DFT results

crystal  symmetry  theory  calculated band-gap energy [eV]
ordered Sn₀.₅Ge₀.₅N  R3m  HSE  1.51